Computed values

compound & space group & theory & average volume per atom [Å³ per atom] \\
\hline
LiScS2 & P-6m2 & PBEsol & 20.5 \\
CoCuAlAs & Pmn21 & PBE & 14.0 \\